Simulation summary

crystal  system  functional  remark  result
amorphous In-Ga oxide (In:Ga = 1:1)  Ga atom (bonded to 6 O; 3.33 Å from the defect) at interstitial H (charge +1; as a hydroxyl; nearest metals Ga at 2.4 Å, In at 2.6 Å, In at 2.6 Å, In at 2.7 Å and In at 2.9 Å)  LAK on r2SCAN geometries  such values missed their lab check; a learned potential made the glass  ⁷¹Ga C_Q 19.1 MHz
amorphous Ga-Zn oxide (Ga:Zn = 5:1)  Ga atom (bonded to 4 O at 1.79 to 1.91 Å), defect-free, quenched sample 6  HSE06 on r2SCAN geometries  such values missed their lab check; a learned potential made the glass  ⁷¹Ga C_Q 15.0 MHz
amorphous In-Ga-O with In:Ga = 1:2  Ga atom (bonded to 4 O at 1.84 to 1.93 Å), defect-free, quenched sample 6  r2SCAN  such values missed their lab check; a learned potential made the glass  ⁷¹Ga C_Q 21.2 MHz; EFG asymmetry parameter η 0.44
amorphous oxide with a metal composition of In:Ga:Zn = 1:4:1  Ga atom (bonded to 4 O; 2.37 Å from the defect) at interstitial H (charge -1; as a hydroxyl; nearest metals Ga at 2.4 Å, Ga at 2.5 Å, Ga at 2.6 Å, Ga at 3.0 Å and In at 3.1 Å)  LAK on r2SCAN geometries  such values missed their lab check; a learned potential made the glass; metals trap two of the electrons, and in HSE06 such forms are almost never as stable as charge +1  ⁷¹Ga C_Q 9.0 MHz
amorphous Ga-Zn-O with Ga:Zn = 2:1  Ga atom (bonded to 5 O; 3.59 Å from the defect) at an O vacancy holding one H (charge -1; as H on metal; the missing O was bonded to 2 Ga and 1 Zn; nearest metals Ga at 1.6 Å, Zn at 1.8 Å, Ga at 3.1 Å, Zn at 3.4 Å and Ga at 3.5 Å)  r2SCAN  such values missed their lab check; a learned potential made the glass; metals trap two of the electrons  ⁷¹Ga C_Q 12.5 MHz; EFG asymmetry parameter η 0.45
amorphous In-Ga-O with In:Ga = 1:5  Ga atom (bonded to 4 O; 3.53 Å from the defect) at an O vacancy holding one H (charge +1; as H on metal; the missing O was bonded to 3 Ga; nearest metals Ga at 1.5 Å, Ga at 1.9 Å, Ga at 3.4 Å, Ga at 3.6 Å and Ga at 3.6 Å)  LAK on r2SCAN geometries  such values missed their lab check; a learned potential made the glass; includes a lasting rearrangement of the glass  ⁷¹Ga C_Q -23.3 MHz
amorphous Ga2O3  Ga atom (with a share of the trapped electrons; neighbours O at 1.90 and 1.95 Å; H at 1.68 Å; nearest metal Ga at 2.47 Å; 1.2 Å from the defect) at an O vacancy with one H 2.4 Å away (charge -1; as H on metal; the missing O was bonded to 4 Ga; the metals nearest to the vacant site are Ga at 1.2 Å, Ga at 1.5 Å, Ga at 3.2 Å, Ga at 3.4 Å and Ga at 3.4 Å)  r2SCAN  such values missed their lab check; a learned potential made the glass; metals trap two of the electrons  ⁷¹Ga C_Q -25.6 MHz; EFG asymmetry parameter η 0.81
amorphous oxide with a metal composition of In:Ga:Zn = 3:2:1  Ga atom (neighbours O at 1.82, 1.88 and 1.94 Å; H at 1.52 Å; nearest metal Zn at 2.77 Å; 1.52 Å from the defect) at an O vacancy holding one H (charge -1; as H on metal; the missing O was bonded to 1 In, 1 Ga and 1 Zn; nearest metals In at 1.7 Å, Ga at 1.8 Å, Ga at 2.7 Å, Ga at 3.1 Å and In at 3.7 Å)  HSE06 on r2SCAN geometries  such values missed their lab check; a learned potential made the glass; metals trap two of the electrons, and in HSE06 such forms are almost never as stable as charge +1; includes a lasting rearrangement of the glass  ⁷¹Ga C_Q -38.5 MHz; EFG asymmetry parameter η 0.76
amorphous Ga-Zn-O with Ga:Zn = 1:1  Ga atom (bonded to 4 O; 3.49 Å from the defect) at interstitial H (charge -1; as H on metal; nearest metals Zn at 1.7 Å, Zn at 1.8 Å, Ga at 3.0 Å, Ga at 3.1 Å and Ga at 3.1 Å)  LAK on r2SCAN geometries  such values missed their lab check; a learned potential made the glass; usually not the lowest form at this charge  ⁷¹Ga C_Q 13.2 MHz
amorphous oxide with a metal composition of In:Ga:Zn = 1:2:1  Ga atom (bonded to 4 O; 2.81 Å from the defect) at an O vacancy with one H 3.9 Å away (charge -1; as H on metal; the missing O was bonded to 1 In and 2 Ga; the metals nearest to the vacant site are In at 1.4 Å, Ga at 1.7 Å, Zn at 2.2 Å, Ga at 2.8 Å and Zn at 3.6 Å)  LAK on r2SCAN geometries  such values missed their lab check; a learned potential made the glass; metals trap two of the electrons, and in HSE06 such forms are almost never as stable as charge +1  ⁷¹Ga C_Q 26.3 MHz
amorphous In-Ga-Zn oxide (In:Ga:Zn = 2:3:1)  Ga atom (neighbours O at 1.84, 1.85, 2.06 and 2.09 Å; H at 1.60 Å; nearest metal Zn at 2.98 Å; 1.6 Å from the defect) at an O vacancy holding one H (charge -1; as H on metal; the missing O was bonded to 3 In and 1 Ga; nearest metals Ga at 2.0 Å, In at 2.3 Å, In at 2.3 Å, In at 2.4 Å and Ga at 2.8 Å)  HSE06 on r2SCAN geometries  such values missed their lab check; a learned potential made the glass; it may ionize in a larger cell; metals trap two of the electrons, and in HSE06 such forms are almost never as stable as charge +1; includes a lasting rearrangement of the glass; the sign means little, as η is near 1  ⁷¹Ga C_Q -25.3 MHz; EFG asymmetry parameter η 0.90